{"compound": "AlGaP2", "space_group": "Ima2", "method": "PBE", "energy relative to the ordered P-4m2 structure [meV/atom]": -0.342}
{"compound": "SI", "space_group": "No. 41", "method": "r2SCAN+D3(BJ)", "a-axis lattice constant [Å]": 14.77, "length of lattice vector b [Å]": 6.851, "c-axis lattice parameter [Å]": 5.229, "density ρ [g/cm³]": 3.992, "avg. NN distance rNN [Å]": 2.220}
{"compound": "AlB3N3P", "space_group": "No. 44", "method": "LDA", "remark": "doubtful: it includes the strain energy of another functional's geometry", "formation energy [eV per atom]": -0.94}
{"compound": "indium aluminum oxide InAlO3", "space_group": "No. 161", "method": "GW (G₀W₀@PBE)", "theoretical bandgap [eV]": 3.83}